Calculated properties

compound; symmetry; system; theory; theoretical band gap Eg [eV]; observed
alpha-CTa₂; P3̄m1; (112̄0) slab, 4.6 Å slab; PBEsol; 0.00; bulk CTa2 (P-3m1): band gap = 0 eV (a metal, no gap)